| Crystal | Space group | Theory | Result |
|---|---|---|---|
| Tb₇MnBr₁₂ (terbium manganese bromide) | R-3 | r²SCAN+rVV10 | root-mean-square displacement of terbium along the c axis at 298 K 0.120 Å; r.m.s. amplitude of thermal vibration of Tb transverse to the c-axis at T = 298 K 0.110 Å; root-mean-square displacement of manganese along the c axis at 298 K 0.111 Å; r.m.s. amplitude of thermal vibration of Mn transverse to the c-axis at T = 298 K 0.097 Å; root-mean-square displacement of bromine along the c axis at 298 K 0.145 Å; r.m.s. amplitude of thermal vibration of Br transverse to the c-axis at T = 298 K 0.145 Å |
| Cs₂NaAgF₆ (cesium sodium silver fluoride) | Fm-3m | r²SCAN | rms atomic displacement of cesium per Cartesian direction at 0 K 0.044 Å; rms atomic displacement of sodium per Cartesian direction at 0 K 0.066 Å; rms atomic displacement of silver per Cartesian direction at 0 K 0.037 Å; rms atomic displacement of fluorine per Cartesian direction at 0 K 0.070 Å |